Computed values

transformation of Si(CH3)2(CH2Cl)(OSiH3) plus H2O into Si(OH)(CH3)2(CH2Cl) plus SiH3(OH) under aqueous conditions, undissociated species, c = 1 mol/L, pure H2O as implicit solvent only | ωB97M-V/SMD//B3LYP-D4 (remark: checked against only a few measurements) | Gibbs free energy change for the reaction at 25 °C 7.6 kJ/mol | ΔE_rxn (electronic) 23.7 kJ/mol
transformation of H2O plus Sn(OH)3(OSiF3) into SiF3(OH) plus Sn(OH)4 under aqueous conditions, undissociated species, c = 1 mol/L, pure H2O as implicit solvent only | ωB97M-V/C-PCM//B3LYP-D4 (remark: checked against only a few measurements) | Gibbs free energy change for the reaction at 25 °C -0.1 kJ/mol
transformation of HF plus Al(OH)2(NH2)(H2O) into NH3 plus AlF(OH)2(H2O) under aqueous conditions, undissociated species, c = 1 mol/L, pure H2O as implicit solvent only | LC-ωPBE-D3(BJ)/SMD//B3LYP-D4 (remark: checked against only a few measurements; the continuum hydrates HF too weakly) | Gibbs free energy change for the reaction at 25 °C -26.1 kJ/mol
transformation of HF plus SiF2(OH)(GeH3) into SiF3(OH) plus GeH4 under aqueous conditions, undissociated species, c = 1 mol/L, pure H2O as implicit solvent only | DLPNO-CCSD(T)/CBS//B3LYP-D4 plus ωB97M-V/SMD solvation (remark: checked against only a few measurements; the continuum hydrates HF too weakly) | Gibbs free energy change for the reaction at 25 °C -130.4 kJ/mol
the aqueous reaction H2O + SiF(OH)(GeH3)2 → SiF(OH)2(GeH3) + GeH4, undissociated molecules at 1 mol/L in pure water, no explicit solvent | DLPNO-CCSD(T)/CBS//B3LYP-D4 plus ωB97M-V/SMD solvation (remark: checked against only a few measurements) | Gibbs free energy change for the reaction at 25 °C -108.7 kJ/mol